DFT results

gaseous RhCl
functional: ωB97M-V//PBE0-D3(BJ)
remark: spin-orbit coupling is treated only roughly
ground-state spin multiplicity (2S+1): 3

gaseous Co(thd)2, thd: 2,2,6,6-tetramethyl-3,5-heptanedionato
functional: ωB97M-V//PBE0-D3(BJ)
ground-state spin multiplicity (2S+1): 4